formula, case, method, remark, "log10 of the equilibrium fractional coverage by the intact molecule at 250 °C, ignoring reactions"
"TiN (100), bare", "bis(ethylcyclopentadienyl)ruthenium adsorbed on a full inhibitor layer of 1,2-ethanedithiol (bound by ethanedithiol → C2H5S2* + ½ H2; 3.4 per nm²), less one molecule per cell,, lateral cell area 1.78 nm², under 10 Pa of gas", transition-state theory on optB88-vdW//r²SCAN+rVV10, not checked against measurements; the reference layer relaxed to a lower form; with estimated vibrations, -1.8
bare W(110) surface, "AlCl3 adsorbed on a full inhibitor layer of butanethiol (bound by BuSH → C4H9S* + ½ H2; 6.1 per nm²), less one molecule per cell,, lateral cell area 1.48 nm², under 10 Pa of gas", transition-state theory on r²SCAN+rVV10, not checked against measurements; it binds more strongly between the inhibitors; the reference layer relaxed to a lower form; with estimated vibrations, -7.8
amorphous HfO2 with 6.7 OH/nm², "GeCl4 adsorbed, lateral cell area 1.19 nm², under 10 Pa of gas", transition-state theory on optB88-vdW//r²SCAN+rVV10, not checked against measurements; one patch of a glass that a learned potential made, -3.4
bare Cu(111) surface, "(2,4-dimethylpentadienyl)(ethylcyclopentadienyl)ruthenium adsorbed on a full inhibitor layer of 3-hexyne (bound by hexyne → C6H9* + ½ H2; 2.7 per nm²), less one molecule per cell,, lateral cell area 1.48 nm², under 10 Pa of gas", transition-state theory on r²SCAN+rVV10, not checked against measurements; with estimated vibrations, -6.7
amorphous SiO2 with 4.1 OH/nm², "tricarbonyl(trimethylenemethane)ruthenium adsorbed on a full inhibitor layer of (dimethylamino)dimethyl(octyl)silane (bound by SiMe2(nOct)(NMe2) + H* → SiC10H23* + C2H7N; 2.8 per nm²), lateral cell area 1.45 nm², under 10 Pa of gas", transition-state theory on rev-vdW-DF2//r²SCAN+rVV10, not checked against measurements; one patch of a glass that a learned potential made; the slab has a lower form; with estimated vibrations, -7.8